DFT results

Crystal & Case & Method & Shortest bond from adsorbate Al to surface Co [Å] & Shortest bond from adsorbate Al to surface Al [Å] & Shortest bond from adsorbate N to surface Co [Å] & Shortest bond from adsorbate N to surface Al [Å] & Longest Al-C bond length within the adsorbate [Å] & Longest C-C bond length within the adsorbate [Å] \\
\hline
Al(iPr-amd)(CH3)2 adsorbed on Al/Co-terminated CoAl(110) & iPr-amd: N,N'-diisopropylacetamidinate & rev-vdW-DF2 & 2.42 & 3.02 & 2.04 & 2.06 & 2.01 & 1.54 \\